Calculated properties

With r2SCAN meta-GGA, we obtain for the point defect Sc_{Y} in AlB2-type YB2 (1 in 8) a lattice constant a of 3.281 Å, a lattice constant c of 3.830 Å, a mean distance from the doped site to its 12 nearest neighbours of 2.656 Å and a change in volume per atom of -2.009 %.